DFT results

1. orthorhombic Al2BaGe2 [Pnma]: r2SCAN+rVV10 bulk elastic modulus 60 GPa
2. triclinic IrTi8Ga7F48 [P-1]: r2SCAN+U bulk elastic modulus 32 GPa
3. cubic AlAuV6 [Pm-3]: DFT-r2SCAN bulk elastic modulus 141 GPa
4. rhombohedral GaSiTe [R-3m]: r2SCAN+rVV10 bulk elastic modulus 35 GPa
5. cubic AgCu4Th [F-43m]: DFT-r2SCAN bulk elastic modulus 126 GPa
6. η-Co2W4C: DFT-r2SCAN bulk elastic modulus 325 GPa
7. tetragonal SnAl2ZnN4 [I-42m]: DFT-r2SCAN bulk elastic modulus 181 GPa
8. rhombohedral Sc2SbS [R-3m]: DFT-r2SCAN bulk elastic modulus 84 GPa
9. orthorhombic AlNi2Nd2 [Immm]: DFT-r2SCAN bulk elastic modulus 85 GPa
10. Ca2Ga3Si [Pmm2]: DFT-r2SCAN bulk elastic modulus 58 GPa
11. La15Cu16InO48 [R3]: r2SCAN+U bulk elastic modulus 171 GPa
12. monoclinic AlNd2Ge2As4 [C2/m]: DFT-r2SCAN bulk elastic modulus 40 GPa